DFT results

| crystal | symmetry | theory | mean Fr Bader volume [Å³] | mean Li Bader volume [Å³] | mean Gd Bader volume [Å³] | mean I Bader volume [Å³] |
|---|---|---|---|---|---|---|
| Fr₂LiGdI₆ | Fm3̄m | r²SCAN+rVV10 | 46.4 | 4.1 | 17.9 | 51.7 |